Computed values

formula & space group & method & remark & excess enthalpy over a mechanical mixture of P$\bar{6}$m2 La$_2$Zn$_2$GeSn and P$\bar{6}$m2 La$_2$Zn$_2$GeIn [meV/atom] \\
\hline
La$_4$Zn$_4$Ge$_2$InSn & Imm2, #44 & optB88-vdW & doubtful: it includes the strain energy of another functional's geometry & 3.138 \\